Computed values

When vacant O site near the boundary between non-crystalline ZrO2 and non-crystalline Al2O3 (at a depth of 0.9 Å in amorphous Al2O3 from interface 1, with 2 Al and 1 Zr nearest neighbors) is calculated with HSE06 (remark: one site in one model; a metastable level; includes a wider rearrangement of the stack; not converged with the cell's size; this method missed its lab check), the (+1/0) charge transition level above the a-ZrO2 VBM is 3.66 eV, the trap depth below the conduction band of amorphous ZrO2, +1/0 transition is 1.40 eV, the (+1/0) charge transition level above the a-Al2O3 VBM is 3.68 eV and the trap depth below the conduction band of amorphous Al2O3, +1/0 transition is 1.76 eV.

We ran r2SCAN on H interstitial near the amorphous ZrO2/amorphous SiO2 interface (depth of 4.6 Å in amorphous ZrO2 from interface 1, 1 O neighbor(s) in charge state +1, 3 Zr neighbor(s) in charge state -1) (remark: one site in one model; one charge is only metastable; the H stays a proton, with its electrons on the stack's own atoms; the same calculation in HSE06 missed its lab check) and found that its (+1/0) charge transition level above the a-ZrO2 VBM is 5.22 eV.